First-principles data

HgSTe2Zn2 (P3m1, #156) by hybrid DFT (HSE06) => calculated largest Eg near the Fermi energy 0.482 eV, calculated electronic gap between occupied and empty levels 0.482 eV
BrH2I3Y2 (P3m1, #156), neutral H-site vacancy (site 1 of 2), 32-atom cell by HSE06+D3(BJ) => calculated largest Eg near the Fermi energy 1.918 eV, calculated electronic gap between occupied and empty levels 1.040 eV, net magnetic moment of the simulation cell (spin only) 1 μB, maximum atom-resolved spin moment 0.168 μB
germanium disulfide (I-42d, #122), Br incorporated on the S sublattice, 1 in 32 by HISS => calculated largest Eg near the Fermi energy 2.280 eV, calculated electronic gap between occupied and empty levels 1.147 eV, net magnetic moment of the simulation cell (spin only) 1 μB, maximum atom-resolved spin moment 0.128 μB; vs measured: undoped GeS2 (amorphous): optical gap 3.2 eV (298 K, approximate)
PdSe3Sn (C2/m, #12), Ga incorporated on the Pd sublattice, 1 in 6 by CAM-B3LYP (remark: doubtful) => calculated largest Eg near the Fermi energy 3.194 eV